First-principles data

Q: What does r²SCAN give for Y2Fe7B3 (P6/mmm)?
A: The mean Bader charge on yttrium atoms is 1.61 e, the mean Bader charge on iron atoms is -0.06 e and the mean Bader charge on boron atoms is -0.92 e.

Task: estimate the r²SCAN result for MnAuZn2 (Fm-3m, #225) (remark: elastically unstable).
Answer: mass density 10.7 g/cm^3